Crystal & System & Theory & Remark & Result \\
\hline
polar orthorhombic (Pca21) Hf$_{0.5}$Zr$_{0.5}$O$_2$ with Al on 6.25% of the cation sites and compensating vacancies on 1.56% of the O sites & (001) epitaxial film, biaxial strain of 0%, alloy modelled by one Hf$_{15}$Zr$_{15}$Al$_2$O$_{63}$ SQS, spatially uniform switching via a tetragonal structure & DFT (LDA) & not checked against measurements; the tetragonal structure is distorted & polarisation switching barrier 50.1 meV per formula unit; energy of the polarization-reversed state with respect to the starting state, for a fixed dopant arrangement 38.4 meV per formula unit; P$_s$ along c (ΔP/2) 47.3 μC cm⁻² \\
polar orthorhombic (Pca21) Hf$_{0.5}$Zr$_{0.5}$O$_2$ with Ni on 9.38% of the cation sites and compensating vacancies on 4.69% of the O sites & zero stress, single Zr$_{15}$Hf$_{14}$Ni$_3$O$_{61}$ SQS, homogeneous polarization switching via Pbcm, O ions crossing the cation planes & r2SCAN+rVV10 & not checked against measurements & polarisation switching barrier 150.9 meV per formula unit; energy of the polarization-reversed state with respect to the starting state, for a fixed dopant arrangement 40.6 meV per formula unit; P$_s$ along c (ΔP/2) 71.3 μC cm⁻² \\
Ti,C-codoped wurtzite Al$_{0.67}$Sc$_{0.33}$N with 2.08% of the cation sites occupied by Ti and 2.08% of the anion sites by C & stress-free, single Al$_{31}$Sc$_{16}$TiCN$_{47}$ special quasirandom structure, lowest-barrier path found without constraints for polarization reversal in 48 formula units & r2SCAN+rVV10 & not checked against measurements & polarisation switching barrier 60.1 meV per formula unit \\
AlN (wurtzite), B content 16.7% of cation sites & (0001) film, 0% biaxial strain, Al$_{40}$B$_8$N$_{48}$ SQS cell, homogeneous polarization switching via the h-BN-like structure & DFT (LDA) & not checked against measurements & polarisation switching barrier 366.6 meV per formula unit; energy of the polarization-reversed state with respect to the starting state, for a fixed dopant arrangement 1.2 meV per formula unit \\
orthorhombic Pca2₁ HfO$_2$ with Zr on 75% of cation sites, the dopants ordered in consecutive neighbouring cation planes perpendicular to the polar phase's a axis & free of stress, Zr$_{24}$Hf$_8$O$_{64}$ per cell, easiest unconstrained route found for 180° polarization switching in 32 formula units & DFT (LDA) & not checked against measurements & polarisation switching barrier 46.1 meV per formula unit \\
polar orthorhombic ZrO$_2$ with Ti substituting for 6.25% of the cations & (001) film with ε$_{xx}$ = ε$_{yy}$ = 0% in the film plane, one Zr$_{30}$Ti$_2$O$_{64}$ SQS supercell, homogeneous reversal via space group Pbcm, O atoms traversing the cation planes & DFT (LDA) & not checked against measurements & polarisation switching barrier 119.6 meV per formula unit; energy of the polarization-reversed state with respect to the starting state, for a fixed dopant arrangement 0.2 meV per formula unit; P$_s$ along c (ΔP/2) 66.7 μC cm⁻² \\
GaN (wurtzite), Sc content 16.7% of cation sites & (0001) layer, -2% biaxial strain, one quasi-random Ga$_{40}$Sc$_8$N$_{48}$ structure, lowest polarization-inversion path found with no constraint on the path, 48 formula units & r2SCAN+rVV10 & not checked against measurements & polarisation switching barrier 115.5 meV per formula unit \\
Gd–Ti co-doped polar o-phase Hf$_{0.5}$Zr$_{0.5}$O$_2$ (Pca2_1) with Gd on 6.25% and Ti on 3.12% of cation sites, compensated by vacancies on 1.56% of O sites & unstressed, one Zr$_{15}$Hf$_{14}$Gd$_2$TiO$_{63}$ SQS, uniform polarization inversion, polar → tetragonal → reversed polar & DFT-PBEsol & not checked against measurements & polarisation switching barrier 30.6 meV per formula unit; energy of the polarization-reversed state with respect to the starting state, for a fixed dopant arrangement 2.9 meV per formula unit; P$_s$ along c (ΔP/2) 48.6 μC cm⁻² \\
Al$_{0.67}$Sc$_{0.33}$N (wurtzite), Ga content 8.33% of cation sites & (0001) layer, 0% biaxial strain, one quasi-random Al$_{28}$Sc$_{16}$Ga$_4$N$_{48}$ structure, lowest polarization-inversion path found with no constraint on the path, 48 formula units & DFT-PBEsol & not checked against measurements & polarisation switching barrier 65.0 meV per formula unit \\
polar orthorhombic (Pca21) Hf$_{0.5}$Zr$_{0.5}$O$_2$ with Gd on 6.25% of the cation sites and compensating vacancies on 1.56% of the O sites & (111) film with ε$_{xx}$ = ε$_{yy}$ = -3% in the film plane, one Hf$_{15}$Zr$_{15}$Gd$_2$O$_{63}$ SQS supercell, homogeneous reversal via space group Pbcm, O atoms traversing the cation planes & HSE06 on r2SCAN+rVV10 geometries & not checked against measurements & polarisation switching barrier 137.4 meV per formula unit \\
Pca2₁ ZrO$_2$ with 12.5% Y on cation sites and compensating vacancies on 3.12% of O sites, dopants filling adjacent cation planes perpendicular to the b axis in turn & stress-free Zr$_{28}$Y$_4$O$_{62}$ supercell, uniform ferroelectric switching through the tetragonal phase & DFT-PBEsol & not checked against measurements; the polar phase is strongly distorted; includes an atom's hop to another site & polarisation switching barrier 10.5 meV per formula unit; energy of the polarization-reversed state with respect to the starting state, for a fixed dopant arrangement 0.0 meV per formula unit \\
wurtzite Al0.75Sc0.25N with La on 12.5% of the cation sites & stress-free, one quasi-random Al30Sc12La6N48 cell, lowest unconstrained path found for polarization reversal in 48 formula units & HSE06 on r2SCAN+rVV10 geometries & not checked against measurements & polarisation switching barrier 38.3 meV per formula unit \\
HfO$_2$ (polar orthorhombic, No. 29) doped with La and Ta on 3.12% and 3.12% of the cation sites respectively & zero stress, single Hf$_{30}$LaTaO$_{64}$ SQS cell, homogeneous polarization switching with polar and spacer layers interchanged & DFT-PBEsol & not checked against measurements; another path to the same state is lower & polarisation switching barrier 77.0 meV per formula unit \\
Ga–Sc co-doped polar o-phase Hf$_{0.5}$Zr$_{0.5}$O$_2$ (Pca2_1) with Ga on 3.12% and Sc on 3.12% of cation sites, compensated by vacancies on 1.56% of O sites & stress-free, single Hf$_{15}$Zr$_{15}$GaScO$_{63}$ special quasirandom structure, lowest-barrier path found without constraints for polarization reversal in 32 formula units & HSE06 on r2SCAN+rVV10 geometries & not checked against measurements & polarisation switching barrier 41.6 meV per formula unit \\
ZrO$_2$ (polar orthorhombic, No. 29) doped with Y and Nb on 3.12% and 3.12% of the cation sites respectively & unstressed, one Zr$_{30}$YNbO$_{64}$ SQS, uniform polarization inversion, polar → tetragonal → reversed polar & HSE06 on r2SCAN+rVV10 geometries & not checked against measurements & polarisation switching barrier 35.4 meV per formula unit \\
ZrO$_2$ (polar orthorhombic, No. 29) doped with Sc and Ta on 6.25% and 6.25% of the cation sites respectively & unstressed, one Zr$_{28}$Sc$_2$Ta$_2$O$_{64}$ SQS, uniform polarization inversion, polar → tetragonal → reversed polar & HSE06 on r2SCAN+rVV10 geometries & not checked against measurements & polarisation switching barrier 44.6 meV per formula unit \\
polar orthorhombic ZrO$_2$ with Si substituting for 6.25% of the cations & uniform switching with polar-spacer interchange, (111) film, ε$_{biax}$ = 0%, one quasirandom Zr$_{30}$Si$_2$O$_{64}$ cell & r2SCAN+rVV10 & not checked against measurements & polarisation switching barrier 14.0 meV per formula unit; energy of the polarization-reversed state with respect to the starting state, for a fixed dopant arrangement 0.0 meV per formula unit; P$_s$ along c (ΔP/2) 40.5 μC cm⁻²; out-of-plane spontaneous polarisation 23.7 μC cm⁻² \\
polar o-phase of Hf$_{0.5}$Zr$_{0.5}$O$_2$ (space group Pca2_1) doped with Nb at 12.5% of cation sites and charge-balanced by vacancies on 3.12% of cation sites & stress-free, single Zr$_{14}$Hf$_{13}$Nb$_4$O$_{64}$ special quasirandom structure, lowest-barrier path found without constraints for polarization reversal in 32 formula units & r2SCAN+rVV10 & not checked against measurements & polarisation switching barrier 42.3 meV per formula unit \\
AlN (wurtzite), Gd content 33.3% of cation sites & (0001) layer, 0% biaxial strain, one quasi-random Al$_{32}$Gd$_{16}$N$_{48}$ structure, lowest polarization-inversion path found with no constraint on the path, 48 formula units & DFT (LDA) & not checked against measurements & polarisation switching barrier 29.7 meV per formula unit \\
AlN (wurtzite), In content 8.33% of cation sites & (0001) layer, 0% biaxial strain, one quasi-random Al$_{44}$In$_4$N$_{48}$ structure, lowest polarization-inversion path found with no constraint on the path, 48 formula units & DFT (LDA) & not checked against measurements & polarisation switching barrier 95.6 meV per formula unit \\
HfO$_2$ in space group Pca2₁ (No. 29) & (001) film at -1% in-plane biaxial strain, single-domain switching via the tetragonal structure & DFT-r2SCAN & not checked against measurements & polarisation switching barrier 88.6 meV per formula unit; P$_s$ along c (ΔP/2) 55.4 μC cm⁻² \\
polar orthorhombic (Pca21) Hf$_{0.5}$Zr$_{0.5}$O$_2$ with Sc on 12.5% of the cation sites and compensating vacancies on 3.12% of the O sites & zero stress, single Hf$_{14}$Zr$_{14}$Sc$_4$O$_{62}$ SQS cell, homogeneous polarization switching with polar and spacer layers interchanged & r2SCAN+rVV10 & not checked against measurements & polarisation switching barrier 38.5 meV per formula unit; energy of the polarization-reversed state with respect to the starting state, for a fixed dopant arrangement 28.2 meV per formula unit; P$_s$ along c (ΔP/2) 40.6 μC cm⁻² \\
ZrO$_2$ (polar orthorhombic, No. 29) doped with Y and Ta on 3.12% and 3.12% of the cation sites respectively & unstressed, one Zr$_{30}$YTaO$_{64}$ SQS, uniform polarization inversion, polar → tetragonal → reversed polar & r2SCAN+rVV10 & not checked against measurements & polarisation switching barrier 39.0 meV per formula unit; energy of the polarization-reversed state with respect to the starting state, for a fixed dopant arrangement -1.9 meV per formula unit; P$_s$ along c (ΔP/2) 53.3 μC cm⁻² \\
polar orthorhombic (Pca21) ZrO$_2$ with Sc on 6.25% of the cation sites and compensating vacancies on 1.56% of the O sites & stress-free, single Zr$_{30}$Sc$_2$O$_{63}$ special quasirandom structure, lowest-barrier path found without constraints for polarization reversal in 32 formula units & DFT (LDA) & not checked against measurements; its saddle is one of uniform reversal & polarisation switching barrier 22.7 meV per formula unit \\
polar o-phase ZrO$_2$ with Ge on 6.25% of cation sites, the dopants occupying neighbouring cation planes one after another, perpendicular to the Pca2_1 c axis & stress-free Zr$_{30}$Ge$_2$O$_{64}$ supercell, uniform polarization switching with interchange of the polar and nonpolar layers & DFT-PBEsol & not checked against measurements & polarisation switching barrier 11.3 meV per formula unit; energy of the polarization-reversed state with respect to the starting state, for a fixed dopant arrangement -12.4 meV per formula unit; P$_s$ along c (ΔP/2) 45.8 μC cm⁻² \\
polar orthorhombic (Pca21) ZrO2 with Sc on 6.25% of the cation sites and compensating vacancies on 1.56% of the O sites & (111) film at +2% biaxial strain, one quasi-random Zr30Sc2O63 cell, uniform polarization reversal with the polar and spacer layers swapping roles & DFT-PBEsol & not checked against measurements & polarisation switching barrier 18.0 meV per formula unit; energy of the polarization-reversed state with respect to the starting state, for a fixed dopant arrangement 5.9 meV per formula unit; P$_s$ along c (ΔP/2) 43.4 μC cm⁻² \\
GaN (wurtzite), B content 4.17% of cation sites & (0001) film, +3% biaxial strain, Ga$_{46}$B$_2$N$_{48}$ SQS cell, homogeneous polarization switching via the h-BN-like structure & HSE06 on r2SCAN+rVV10 geometries & not checked against measurements & polarisation switching barrier 423.4 meV per formula unit \\
polar orthorhombic (Pca21) HfO2 with Sr on 3.12% of the cation sites and compensating vacancies on 1.56% of the O sites & (001) film at -3% biaxial strain, one quasi-random Hf31SrO63 cell, uniform polarization reversal through the tetragonal structure & DFT-PBEsol & not checked against measurements & polarisation switching barrier 66.4 meV per formula unit; energy of the polarization-reversed state with respect to the starting state, for a fixed dopant arrangement 37.1 meV per formula unit; P$_s$ along c (ΔP/2) 56.9 μC cm⁻² \\
polar orthorhombic ZrO$_2$ with Ti substituting for 3.12% of the cations & stress-free, single Zr$_{31}$TiO$_{64}$ special quasirandom structure, lowest-barrier path found without constraints for polarization reversal in 32 formula units & DFT (LDA) & not checked against measurements; its saddle is one of uniform reversal & polarisation switching barrier 34.4 meV per formula unit \\
GaN (wurtzite), B content 4.17% of cation sites & stress-free, single Ga$_{46}$B$_2$N$_{48}$ special quasirandom structure, lowest-barrier path found without constraints for polarization reversal in 48 formula units & DFT-PBEsol & not checked against measurements & polarisation switching barrier 107.6 meV per formula unit \\
wurtzite Al0.67Sc0.33N with Be on 8.33% of the cation sites and O on 8.33% of the anion sites & stress-free, one quasi-random Al28Sc16Be4N44O4 cell, uniform polarization reversal through the layered hexagonal structure & r2SCAN+rVV10 & not checked against measurements & polarisation switching barrier 90.9 meV per formula unit; energy of the polarization-reversed state with respect to the starting state, for a fixed dopant arrangement 4.7 meV per formula unit; P$_s$ along c (ΔP/2) 103.4 μC cm⁻² \\
wurtzite-type GaN containing Ge at 12.5% of cation sites and charge-balancing cation vacancies at 4.17% of cation sites & stress-free, single Ga$_{40}$Ge$_6$N$_{48}$ special quasirandom structure, collective polarization reversal through the hexagonal-BN-like intermediate & DFT-PBEsol & not checked against measurements & polarisation switching barrier 401.4 meV per formula unit; energy of the polarization-reversed state with respect to the starting state, for a fixed dopant arrangement 8.3 meV per formula unit; P$_s$ along c (ΔP/2) 134.3 μC cm⁻² \\